Task: estimate the r²SCAN result for the cubic BaSi2(210) surface.
Answer: surface energy γ 0.72 J m⁻²

Task: estimate the r²SCAN result for the In3AgMg6(113) surface in #11.
Answer: surface energy γ 0.55 J m⁻²

Task: estimate the r²SCAN result for the (111) surface of RaSrAuSi3 in Fmmm.
Answer: surface energy γ 0.65 J m⁻²

Q: What does r²SCAN give for the Ir5Mg2SiB2(310) surface in #127?
A: The surface energy γ is 2.34 J m⁻².